* AuCu in R-3m, (10-10) surface, 12.2 Å film: r2SCAN meta-GGA mean nearest-neighbour (NN) spacing 2.606 Å, vertical distance between the film's topmost and bottommost nuclei 11.37 Å, shortest nearest-neighbor distance 2.491 Å
* AgAlCaY(110) surface in F-43m, film thickness 7.7 Å: r2SCAN meta-GGA mean nearest-neighbour (NN) spacing 3.040 Å, vertical distance between the film's topmost and bottommost nuclei 5.633 Å, shortest nearest-neighbor distance 2.909 Å
* BeS2Zn(11-20) surface in Cm, film thickness 7.2 Å: HSE06 hybrid DFT mean nearest-neighbour (NN) spacing 2.112 Å, vertical distance between the film's topmost and bottommost nuclei 6.036 Å, shortest nearest-neighbor distance 2.024 Å
* Ge3PdSc3(001) surface in C2/m, film thickness 12.3 Å: r2SCAN meta-GGA mean nearest-neighbour (NN) spacing 2.632 Å, vertical distance between the film's topmost and bottommost nuclei 10.72 Å, shortest nearest-neighbor distance 2.451 Å
* Pt8Ta(001) surface in I4/mmm, film thickness 5.9 Å: r2SCAN meta-GGA mean nearest-neighbour (NN) spacing 2.709 Å, vertical distance between the film's topmost and bottommost nuclei 3.916 Å, shortest nearest-neighbor distance 2.668 Å
* Al2Ru3Ta(110) surface in P4/mmm, film thickness 8.7 Å: r2SCAN meta-GGA mean nearest-neighbour (NN) spacing 2.588 Å, vertical distance between the film's topmost and bottommost nuclei 6.593 Å, shortest nearest-neighbor distance 2.549 Å
* La2O6W(010) surface in Pmn2_1, film thickness 8.8 Å: HSE06 hybrid DFT mean nearest-neighbour (NN) spacing 2.013 Å, vertical distance between the film's topmost and bottommost nuclei 8.071 Å, shortest nearest-neighbor distance 1.713 Å
* Ag2Al2Y(110) surface in P4/nmm, film thickness 8.5 Å: r2SCAN meta-GGA mean nearest-neighbour (NN) spacing 2.686 Å, vertical distance between the film's topmost and bottommost nuclei 6.880 Å, shortest nearest-neighbor distance 2.479 Å
* AlGdPd, slab cut parallel to the (10-10) plane, ~12 Å thick, outermost Gd replaced by Y: DFT (PBEsol) mean nearest-neighbour (NN) spacing 2.713 Å, thickness between the outermost atoms 10.82 Å, substituent–host nearest-neighbor distance in the film 2.782 Å
* SnB2O3F2 in P31m, sheet, 3 layers: rVV10 mean nearest-neighbour (NN) spacing 1.531 Å, thickness between the outermost atoms 13.34 Å, average layer spacing d_avg 5.044 Å
* Pt in P63/mmc, (10-11) surface, 8.6 Å film: r2SCAN meta-GGA mean nearest-neighbour (NN) spacing 2.682 Å, vertical distance between the film's topmost and bottommost nuclei 7.155 Å, shortest nearest-neighbor distance 2.652 Å
* CuInNi2(100) surface in I4/mmm, film thickness 3.8 Å: r2SCAN meta-GGA mean nearest-neighbour (NN) spacing 2.462 Å, vertical distance between the film's topmost and bottommost nuclei 2.632 Å, shortest nearest-neighbor distance 2.414 Å
* F3Tl(010) surface in Pnma, film thickness 10.6 Å: r2SCAN meta-GGA mean nearest-neighbour (NN) spacing 2.196 Å, vertical distance between the film's topmost and bottommost nuclei 9.581 Å, shortest nearest-neighbor distance 2.157 Å
* F4KMn(010) surface in P2_1/c, film thickness 11.5 Å: HSE06 hybrid DFT mean nearest-neighbour (NN) spacing 1.967 Å, vertical distance between the film's topmost and bottommost nuclei 11.02 Å, shortest nearest-neighbor distance 1.796 Å
* TiAu2 in I4/mmm, (101) surface, 9.5 Å film: r2SCAN meta-GGA mean nearest-neighbour (NN) spacing 2.728 Å, vertical distance between the film's topmost and bottommost nuclei 8.488 Å, shortest nearest-neighbor distance 2.660 Å
* V4N3 in I4/mmm, (100) surface, 4.0 Å film: r2SCAN meta-GGA mean nearest-neighbour (NN) spacing 1.963 Å, vertical distance between the film's topmost and bottommost nuclei 2.462 Å, shortest nearest-neighbor distance 1.939 Å
* Ag3Cu2(110) surface in P4mm, film thickness 6.1 Å: r2SCAN meta-GGA mean nearest-neighbour (NN) spacing 2.633 Å, vertical distance between the film's topmost and bottommost nuclei 4.133 Å, shortest nearest-neighbor distance 2.387 Å
* CI2Y2 in R-3m, atomically thin sheet, thickness of 2 layers: HSE06+D3 mean nearest-neighbour (NN) spacing 2.780 Å, thickness between the outermost atoms 17.57 Å, average layer spacing d_avg 10.66 Å
* Ga3NiRu2Zr3(10-10) surface in P-62m, film thickness 6.1 Å: r2SCAN meta-GGA mean nearest-neighbour (NN) spacing 2.546 Å, vertical distance between the film's topmost and bottommost nuclei 4.526 Å, shortest nearest-neighbor distance 2.437 Å
* Ca3Al2Si2 in Immm, (100) surface, 10.2 Å film: r2SCAN meta-GGA mean nearest-neighbour (NN) spacing 2.763 Å, vertical distance between the film's topmost and bottommost nuclei 8.547 Å, shortest nearest-neighbor distance 2.380 Å
* Ag2Cr2MnS6(010) surface in C2/m, film thickness 10.2 Å: HSE06 hybrid DFT mean nearest-neighbour (NN) spacing 2.338 Å, vertical distance between the film's topmost and bottommost nuclei 8.778 Å, shortest nearest-neighbor distance 2.259 Å
* In3Ga2P2As3 in Cm, (010) surface, 6.2 Å film: HSE06 hybrid DFT mean nearest-neighbour (NN) spacing 2.463 Å, vertical distance between the film's topmost and bottommost nuclei 4.845 Å, shortest nearest-neighbor distance 2.329 Å
* Ba2CdAsBi in Cmc21, (110) surface, 13.7 Å film: HSE06 hybrid DFT mean nearest-neighbour (NN) spacing 2.935 Å, vertical distance between the film's topmost and bottommost nuclei 13.52 Å, shortest nearest-neighbor distance 2.644 Å
* AsSbTe3 in Pnma, atomically thin sheet, thickness of 2 layers: HSE06+D3 mean nearest-neighbour (NN) spacing 2.802 Å, thickness between the outermost atoms 13.97 Å, average layer spacing d_avg 7.548 Å
* GaPSr(001) surface in Pnma, film thickness 8.7 Å: r2SCAN meta-GGA mean nearest-neighbour (NN) spacing 2.671 Å, vertical distance between the film's topmost and bottommost nuclei 7.601 Å, shortest nearest-neighbor distance 2.450 Å
* RhAg8 in I4/mmm, (001) surface, 6.1 Å film: r2SCAN meta-GGA mean nearest-neighbour (NN) spacing 2.812 Å, vertical distance between the film's topmost and bottommost nuclei 4.136 Å, shortest nearest-neighbor distance 2.803 Å
* SrHfB2C2 in P-3m1, (11-20) surface, 5.9 Å film: r2SCAN meta-GGA mean nearest-neighbour (NN) spacing 1.969 Å, vertical distance between the film's topmost and bottommost nuclei 6.234 Å, shortest nearest-neighbor distance 1.599 Å
* Ga2InPd8(001) surface in Immm, film thickness 12.1 Å: r2SCAN meta-GGA mean nearest-neighbour (NN) spacing 2.588 Å, vertical distance between the film's topmost and bottommost nuclei 10.29 Å, shortest nearest-neighbor distance 2.493 Å
* AgPd8Zn2, slab cut parallel to the (010) plane, slab thickness of about 10 Å, indexed in the ordered cell, Pd atoms nearest the surface replaced with Pt: DFT (PBEsol) mean nearest-neighbour (NN) spacing 2.573 Å, thickness between the outermost atoms 9.169 Å, substituent–host nearest-neighbor distance in the film 2.489 Å
* Co2PdNi in I-4m2, (100) surface, 3.6 Å film: r2SCAN meta-GGA mean nearest-neighbour (NN) spacing 2.406 Å, vertical distance between the film's topmost and bottommost nuclei 2.459 Å, shortest nearest-neighbor distance 2.349 Å
* Ta2Co2AlSb in I-42d, (110) surface, 10.2 Å film: r2SCAN meta-GGA mean nearest-neighbour (NN) spacing 2.437 Å, vertical distance between the film's topmost and bottommost nuclei 8.793 Å, shortest nearest-neighbor distance 2.382 Å
* Ag2InZr(110) surface in Fm-3m, film thickness 9.5 Å: r2SCAN meta-GGA mean nearest-neighbour (NN) spacing 2.912 Å, vertical distance between the film's topmost and bottommost nuclei 7.831 Å, shortest nearest-neighbor distance 2.845 Å